Task: estimate the r²SCAN+rVV10 result for interstitial Pt in 2H-WSe2.
Answer: nearest-neighbor Pt-Se distance (charge state 0) 2.31 Å